Zn$_{2}$SrK$_{2}$O$_{4}$ [C2/m] was studied in DFT-r2SCAN, where its formation enthalpy equals -1.86 eV atom⁻¹.
Within DFT-r2SCAN, Au$_{2}$PdBa$_{8}$N [Cmmm] is found to have a bare plasma frequency ω$_{pl}$ of 1.53 eV, a Fermi velocity v$_{F}$ (rms) of 2.21 ×10⁵ m/s, a ρλ of 50.5 ×10⁻¹⁶ Ω m², an ω$_{p}$,min of 1.46 eV, a maximum plasma frequency of 1.62 eV and a ρλ product along the best axis of 47.0 ×10⁻¹⁶ Ω m².